Computed values

[PBEsol+SOC] GdNiBi2 (P4/nmm): density of states N(E) averaged over approximately E_F ± 0.2 eV = 0.758 states/eV per atom, highest spin moment of any atom = 6.711 μB, maximum absolute local orbital moment = 0.093 μB
[PBEsol] trigonal Ni3CuAl2 (P3m1), (11-20) in-plane biaxial strain of +1.2%: density of states N(E) averaged over approximately E_F ± 0.2 eV = 0.736 states/eV per atom, E_strain = 3.059 meV atom⁻¹, mean in-plane stress σ_∥ (positive = tensile) = 3.438 GPa
[optB88-vdW+U+SOC] rhombohedral CaCu2Al (R-3m), cell parameters taken from BaCu2Al: density of states N(E) averaged over approximately E_F ± 0.2 eV = 0.491 states/eV per atom
[HSE12s] Ni3Se4 (C2/m), on the lattice of Pd3Se4: density of states N(E) averaged over approximately E_F ± 0.2 eV = 0.385 states/eV per atom